First-principles data

Crystal, Space group, Method, Splitting of the top two valence bands [eV]
C14H6N2O4, P-1, r2SCAN+rVV10, 0.19
trigonal CsRbKSb, P-3m1, r2SCAN+rVV10, 0.00
malayaite (CaSnSiO₅), -, r²SCAN, 0.27
tetragonal Ra₂HfSe₂S₂, I4/mmm, r2SCAN+rVV10, 0.05
NH₄I phase III, -, r2SCAN+rVV10, 0.00
siliceous ferrierite (silicon(IV) oxide), Immm, r²SCAN, 0.00
monoclinic K₂PdBr₄F₂, C2/m, r2SCAN+rVV10, 0.43
KY2NbO6, C2/m, r²SCAN, 0.09
C15H11BrO, P-1, r2SCAN+rVV10, 0.11
monoclinic C₁₄H₁₀N₆O₄Zn, Cc, r2SCAN+rVV10, 0.00
Sc2W3O12, P2/c, r²SCAN, 0.00
rutile titanium(IV) oxide, P4₂/mnm, r²SCAN, 0.48